Calculated properties

Q: What does r2SCAN+U+rVV10 give for CsSrMn2I8 (P-3)?
A: The cell volume per atom is 43.4 Å3/atom.

Q: What does r²SCAN give for Ca1 Pd2 Sr1 (Fm-3m, #225)?
A: The mean Bader basin volume V_Bader of Sr is 18.1 Å³, the mean Bader basin volume V_Bader of Ca is 14.3 Å³ and the mean Bader basin volume V_Bader of Pd is 30.8 Å³.

Q: What does r²SCAN give for Y6Ag3Al (P21/m)?
A: The cell volume per atom is 26.0 Å3/atom.

Q: What does r²SCAN give for As1 Pt1 Th1 (P3m1, #156)?
A: The ωp is 3.53 eV, the rms electron group velocity at EF is 4.09 ×10⁵ m/s, the λ × ρ0 is 17.6 ×10⁻¹⁶ Ω m², the minimum unscreened plasma frequency is 2.90 eV, the ωp,max is 4.55 eV and the best-axis ρλ is 10.8 ×10⁻¹⁶ Ω m².

Q: What does r²SCAN give for Ga2 Ni1 (I4/mmm, #139)?
A: The bulk resistivity times mean free path along the axis where the product is largest is 13.1 ×10⁻¹⁶ Ω m².

Q: What does r2SCAN+rVV10 give for C13H18Cl2FeN4O (P1)?
A: The avg. Bader charge (N) is -1.29 e, the avg. Bader charge (H) is 0.12 e, the avg. Bader charge (Fe) is 1.43 e, the avg. Bader charge (C) is 0.34 e, the avg. Bader charge (O) is -1.26 e and the avg. Bader charge (Cl) is -0.74 e.

Q: What does r²SCAN give for Co1 Cu1 (R-3m, #166)?
A: The Co 3d orbital occupancy per atom is 7.8, the occupied Co 3d band centre relative to EF is -2.84 eV, the Cu 3d orbital occupancy per atom is 9.8 and the occupied Cu 3d band centre relative to EF is -3.09 eV.

Task: estimate the r²SCAN result for Pt1 Rh3 Sn4 (Pm, #6).
Answer: bulk resistivity times mean free path along the axis where the product is largest 33.6 ×10⁻¹⁶ Ω m²

Task: estimate the r2SCAN+U shifted to the HSE06 gap result for Co3 Cr3 Mn2 O16 (Cm, #8).
Answer: n at 589 nm along the indicatrix axis 25° from the crystallographic c axis 3.02, refractive index n along [010] at λ = 589 nm 3.23 and refractive index at 589 nm in a direction 25° from the a axis 3.34

Q: What does r²SCAN give for Ca2 Cu2 Zn3 (C2/m, #12)?
A: The cell volume per atom is 18.9 Å3/atom.

Task: estimate the r²SCAN result for C1 N4 Ti8 (P-4m2, #115).
Answer: ωp 2.78 eV, rms electron group velocity at EF 2.41 ×10⁵ m/s, λ × ρ0 17.9 ×10⁻¹⁶ Ω m², minimum unscreened plasma frequency 2.66 eV, ωp,max 3.00 eV and best-axis ρλ 16.2 ×10⁻¹⁶ Ω m²

Q: What does r²SCAN give for Ir2 La2 Ni1 (Immm, #71)?
A: The ωp is 3.10 eV, the rms electron group velocity at EF is 4.28 ×10⁵ m/s, the λ × ρ0 is 23.1 ×10⁻¹⁶ Ω m², the minimum unscreened plasma frequency is 2.42 eV, the ωp,max is 3.69 eV and the best-axis ρλ is 16.9 ×10⁻¹⁶ Ω m².